| formula | symmetry | system | theory | remark | result |
|---|---|---|---|---|---|
| one Re atom on free-standing graphene with a four-atom hole (one C and its three neighbours) | - | where it lands | r2SCAN+rVV10 | - | Bader charge of Re 1.27 e; shortest Re-C distance 2.05 Å |
| tungsten silicide (WSi<sub>2</sub>) | I4/mmm | freestanding [001]-oriented nanowire, 0.77 nm in diameter,, W<sub>9</sub>Si<sub>18</sub> per period, 27 atoms in total | PBEsol on rescaled r2SCAN geometries | this method missed its lab check on elements' work functions; run without spin, though it may be magnetic | work function 4.64 eV |
| aluminum nitride (AlN) | P6<sub>3</sub>mc | substitutional Mn on the Al site at the (10-10) IDB*, q = -1 | r²SCAN | - | magnetic moment of Mn (on the site nearest the fault plane) 4.26 μB; magnetic moment of Mn (far from the fault) 4.26 μB |
| the reaction SiF(CH3)3* → SiF(CH3)2* + CH3* on Ru(0001) | - | - | harmonic transition-state theory on RPBE//rev-vdW-DF2 | - | log10 of the backward rate constant in s⁻¹ (300 °C, per site at unit coverages) -3.5; log10 of the reaction probability per collision from the gas (300 °C) -21.8 |
| amorphous In-Ga-Zn oxide (In:Ga:Zn = 3:1:2) | - | Ga atom (bonded to 4 O; 2.55 Å from the defect) at interstitial H (charge -1; as a hydroxyl; nearest metals In at 2.4 Å, In at 2.5 Å, Ga at 2.6 Å, Zn at 2.7 Å and Zn at 2.8 Å) | LAK on r2SCAN geometries | such values missed their lab check; a learned potential made the glass; metals trap two of the electrons, and in HSE06 such forms are almost never as stable as charge +1 | quadrupole coupling C_Q of ⁷¹Ga -12.4 MHz |
| reaction SiN(CH3)2* → N(CH3)2* + Si* on Si-terminated C54-TiSi2(111) | - | - | RPBE//rev-vdW-DF2 | the surface itself rearranges | activation barrier from the adsorbed reactant 0.40 eV |
| adsorbate-free amorphous HfO<sub>2</sub> | - | MoO2Cl2 adsorbed on a full inhibitor layer of (dimethylamino)trimethylsilane (bound by SiMe3(NMe2) → SiC3H9* + C2H6N*; 0.8 per nm²), surface cell area 1.19 nm² | transition-state theory on HSE06-D3(BJ)//r2SCAN+rVV10 | not checked against measurements; one patch of a glass that a learned potential made; with estimated vibrations | Arrhenius activation energy of molecular desorption (400 °C) 1.63 eV; log10 of the rate constant of molecular desorption in s⁻¹ (250 °C) 1.3; log10 of the rate constant of molecular desorption in s⁻¹ (400 °C) 4.8; log10 of the rate constant of molecular desorption in s⁻¹ (550 °C) 7.0 |
| tantalum nitride (Ta<sub>2</sub>N) | P-31m | Cl bound to the Ta vacancy, Cl with 5 Ta and 4 N neighbors, including Ta vacancy formation, chemical potentials from gaseous Cl<sub>2</sub> for Cl and the pure element for Ta | RPBE on rescaled r2SCAN geometries | not checked against measurements | solution energy (without zero-point energy) 3.34 eV; solution energy (with zero-point energy from r2SCAN) 3.37 eV |
| MeSH adsorbed on α-quartz SiO2(0001) with 9.7 geminal silanols per nm² | - | molecularly adsorbed at 0.70 per nm² | RPBE-D3//r2SCAN+rVV10 | the same calculation in r2SCAN+rVV10 missed its lab check | adsorption energy (negative if bound) -0.32 eV |
| F_Se–V_Se complex with the vacancy across the layer in free-standing monolayer 2H-WSe<sub>2</sub> | - | - | rev-vdW-DF2 | not checked against measurements | binding energy (positive if they attract) (between neutral defects) 0.33 eV |
| initially bare Mo(110), after adsorbing 7.2 Br per nm² | - | 0.84 nm² cell | r2SCAN+rVV10 | - | number of broken back bonds in the cell 0.0 |
| gas-phase reaction CuCl → Cu + Cl | - | - | PBE0-D3(BJ) | - | Cu-Cl distance to the leaving ligand in the reactant 2.050 Å; total Wiberg-Mayer bond order to the leaving ligand 0.71; relaxed force constant of the bond that breaks 229 N/m; Bader charge on the leaving ligand in the reactant -0.56 e; electronic dissociation energy to unrelaxed fragments 360 kJ/mol |
| SiO<sub>2</sub> on polar-face GaN | - | N atom (bonded to 4 Ga at 1.92 to 1.99 Å; 2.4 Å from the defect's centre; 6.0 Å into the GaN from the interface at the N face (000-1) of GaN) at interstitial H (charge -1; 4.6 Å into the GaN from the interface at the N face (000-1) of GaN) in a stack | HSE06 | one small model of the interface | intrinsic-atomic-orbital (IAO) charge of N (ground state) -0.85 e |
| SiBrCl(ads) → SiBr(ads) + Cl(ads) on Si-terminated tetragonal MoSi<sub>2</sub>(112) | - | - | RPBE//rev-vdW-DF2 | - | activation barrier from the adsorbed reactant 0.30 eV |
| non-crystalline In–Ga–Zn oxide with [In]:[Ga]:[Zn] = 1:2:1 | - | Zn atom (bonded to 4 O; 3.67 Å from the defect) at interstitial H (charge -1; as H on metal; nearest metals Zn at 1.6 Å, In at 2.2 Å, Ga at 2.2 Å, Ga at 3.3 Å and Zn at 3.6 Å) | r²SCAN | such values missed their lab check; a learned potential made the glass; usually not the lowest form at this charge; includes a lasting rearrangement of the glass | quadrupole coupling C_Q of ⁶⁷Zn 27.3 MHz; field-gradient asymmetry η 0.81 |
| amorphous InGaZnO4 (cooled at 3 K/ps) | - | O atom (bonded to 2 In, 1 Ga and 1 Zn; 2.93 Å from the defect) at an O vacancy holding one H (charge -1; as H on metal; the missing O was bonded to 2 In and 1 Ga; nearest metals Ga at 1.7 Å, In at 1.8 Å, In at 2.2 Å, Ga at 3.3 Å and Zn at 3.5 Å) | LAK on r2SCAN geometries | such values missed their lab check; a learned potential made the glass; it may ionize in a larger cell; metals trap two of the electrons, and in HSE06 such forms are almost never as stable as charge +1 | quadrupole coupling C_Q of ¹⁷O -2.24 MHz |